First-principles data

crystal & symmetry & method & compression modulus [GPa] \\
\hline
rhombohedral As8Te3 & R-3m, #166 & r²SCAN+D4 & 38 \\
monoclinic HfCu2Se3 & C2/m, #12 & r²SCAN & 54 \\
monoclinic Sc6As5S & C2/m, #12 & r²SCAN & 94 \\
In4AsP3 & I-42m & r²SCAN & 66 \\
Pd8InTe2 & P4mm & r²SCAN & 142 \\
trigonal Ga2Co3Ta & P-3m1, #164 & r²SCAN+rVV10 & 211 \\
triclinic Y2MoO12Se3 & P-1, #2 & r²SCAN+rVV10 & 89 \\
monoclinic NiTi2O10P2 & P2_1/c, #14 & r²SCAN+U & 114 \\